We ran PBE on Cd5ZnS6 (space group R3) and found that its orientationally averaged effective hole mass (harmonic average) is 0.362 mₑ.
We ran PBEsol on InAlSb2 (space group P3m1) ([11-20] axis strained uniaxially by +1%) and found that its average volume per atom is 32.0 Å³ per atom.
When trigonal Sb2Ge2Te5 is calculated with rev-vdW-DF2, the formation energy from the elements is -0.11 eV per atom. When it is measured, the formation enthalpy is -0.1107 eV/atom (layered tetradymite-like, 298 K, silver-saturated, extrapolated from 455-505 K, EMF of galvanic cells).
When Pb2HgSn2Te5 (space group P4mm) is calculated with r2SCAN, the average volume per atom is 31.8 Å³ per atom.